Calculated properties

DD-PBE0 on HSE06 geometries predicts that the Be$_{\mathrm{C}}$–v$_{\mathrm{C}}$ pair in C (Fd-3m, no. 227) (charge -2, spin 1, about C3v symmetry, nucleus: C with 4 C at 1.51 to 1.55 Å, 1.51 Å from the atom with the most spin, mean of 6 alike) has a ¹³C Fermi contact term a of -5.95 MHz, an anisotropic ¹³C HFC A$_{aniso}$ (A∥ = A$_{iso}$ + 2A_aniso) of 1.04 MHz and a N↑ − N↓ in the atom's Voronoi cell of 0.004 electrons.
PBEsol on HSE06 geometries predicts that Pt on Si's site in 4H-SiC (P63mc) (4H polytype, charge -1, spin 3/2, on the hexagonal site of Si, about C3v symmetry, nucleus: C with 4 Si at 1.87 to 1.90 Å, 4.8 Å from the atom with the most spin, mean of 3 alike) has a ¹³C Fermi contact term a of 3.97 MHz, an anisotropic ¹³C HFC A$_{aniso}$ (A∥ = A$_{iso}$ + 2A_aniso) of 0.64 MHz and a N↑ − N↓ in the atom's Voronoi cell of 0.018 electrons.